Simulation summary

Fd-3m MgCu2(111) on Fm-3m CaSe(100) was studied in r2SCAN+rVV10, where its shortest interatomic distance across the interface equals 2.46 Å and its interface dipole potential equals 1.51 eV.

Within r2SCAN+rVV10, the Ru₄Si₃(001)/SrO(100) interface is found to have a shortest interatomic distance across the interface of 1.69 Å and an interface dipole potential of 2.63 eV.

the ZrRu(100)/BaS(100) interface was studied in r2SCAN+rVV10, where its shortest interatomic distance across the interface equals 2.57 Å and its interface dipole potential equals 1.82 eV.

Within r2SCAN+rVV10, the rhombohedral LaAlO₃(011̄2)/TmN(100) interface is found to have a shortest interatomic distance across the interface of 2.19 Å.

Within r2SCAN+rVV10, the TiH₂(101)/AlP(110) interface is found to have a shortest interatomic distance across the interface of 2.21 Å and an interface dipole potential of -0.312 eV.

Fm-3m Pt(111) on Pbcm CaNb2O4(010) was studied in r2SCAN+rVV10, where its shortest interatomic distance across the interface equals 2.99 Å and its interface dipole potential equals 3.36 eV.

Im-3m W(110) on F-43m BAs(111)B, fit 2 was studied in r2SCAN+rVV10, where its shortest interatomic distance across the interface equals 2.08 Å and its interface dipole potential equals -0.00262 eV.

Within r2SCAN+rVV10, Fm-3m Pt(110) on P-4m2 Si3Ge(112) [diamond structure (110)] is found to have a shortest interatomic distance across the interface of 2.29 Å and an interface dipole potential of 0.467 eV.

Within r2SCAN+rVV10, the CaZrO₃(010)/SrBi₂Ta₂O₉(100) interface is found to have a shortest interatomic distance across the interface of 2.29 Å.

Within r2SCAN+rVV10, P63/mmc Ru(0001) on Fm-3m SrTe(100) is found to have a shortest interatomic distance across the interface of 2.77 Å and an interface dipole potential of 2.30 eV.

Within r2SCAN+rVV10, Fm-3m Cu(111) on Fm-3m SrCl2(111) is found to have a shortest interatomic distance across the interface of 2.50 Å and an interface dipole potential of 0.755 eV.

Within r2SCAN+rVV10, the Ti(101̄0)/cubic GaN(100) interface is found to have a shortest interatomic distance across the interface of 1.96 Å and an interface dipole potential of -2.84 eV.